Calculated properties

hexagonal Pt4SiGe (P-6m2, no. 187) / DFT (PBE) / average DOS within approximately ±0.2 eV of the Fermi level: 0.447 states/eV per atom
cubic Fe2TaTi (Fm-3m, no. 225) / EAM (force field) / G_Hill: 56.21 GPa / Young's modulus E in the Hill approximation: 151.6 GPa / c11: 201.6 GPa / c12: 149.0 GPa / c44: 92.93 GPa / isotropic Poisson ratio (VRH): 0.348